{"formula": "B1 BaO", "xc": "HSE06", "longitudinal speed of sound in a polycrystal [km/s]": 4.568, "transverse speed of sound in a polycrystal [km/s]": 2.499, "elastic Debye temperature [K]": 300.0, "experiment": "longitudinal speed of sound 4.523 km/s (rock salt, 298 K, adiabatic, Hill average of single-crystal constants, ultrasonic pulse), transverse speed of sound 2.43 km/s (rock salt, polycrystal), Debye temperature 320 K"}
{"formula": "Au3Cu", "sg": "Pm-3m", "case": "Sb substituting for Au, 1 in 24", "xc": "HSE06", "remark": "doubtful", "density of states within about 0.4 eV of the Fermi level [states/eV per atom]": 0.261}